Calculated properties

monoclinic SrScCuTe3(010) slab [#11], 10.5 Å film by optB88-vdW (remark: doubtful: it includes the strain energy of another functional's geometry) → surface energy 0.7 J/m^2
orthorhombic YNiGa(010) slab [#62], 4.2 Å film by DFT-PBEsol → surface energy 1.5 J/m^2
Hf4C3N [P4/mmm], (110) surface, 9.2 Å film by DFT-r2SCAN → surface energy 1.8 J/m^2
monoclinic Pt4Cu3Al(100) slab [#12], 3.9 Å film by DFT-HSE06 (remark: doubtful: it includes the strain energy of another functional's geometry) → surface energy 1.8 J/m^2